Computed values

The Na_Al defect in alpha-alumina (charge 0, spin 1, about C1 symmetry, nucleus: Al with 6 O at 1.78 to 2.03 Å, 1.96 Å from the atom with the most spin, mean of 2 alike) was studied in HSE06 (remark: the isotropic part lacks core polarization), where its aluminum-27 A-tensor principal value closest to zero equals -6.78 MHz, its aluminum-27 A-tensor principal value ranked second by magnitude equals -7.92 MHz and its largest-magnitude principal value of the ²⁷Al hyperfine tensor equals -8.33 MHz.
The Na_Al defect in aluminum nitride (charge -1, spin 1/2, about Cs symmetry, nucleus: Al with 4 N at 1.81 to 1.91 Å, 5.12 Å from the atom with the most spin, mean of 2 alike) was studied in HSE06 (remark: the isotropic part lacks core polarization), where its aluminum-27 A-tensor principal value closest to zero equals -0.88 MHz, its aluminum-27 A-tensor principal value ranked second by magnitude equals -1.78 MHz and its largest-magnitude principal value of the ²⁷Al hyperfine tensor equals -1.84 MHz.